Computed values

HSE06 on r2SCAN geometries gives an O atom (bonded to 2 In, 1 Ga and 1 Zn; 2.77 Å from the defect) at an O vacancy holding one H (charge +1; as H on metal; the missing O was bonded to 2 In and 1 Zn; nearest metals In at 1.7 Å, In at 2.4 Å, Ga at 3.1 Å, Zn at 3.3 Å and In at 3.6 Å) in low-density a-InGaZnO4 model with ρ = 4.75 g·cm⁻³ (remark: such values missed their lab check; a learned potential made the glass) an oxygen-17 quadrupolar coupling C_Q of 3.36 MHz.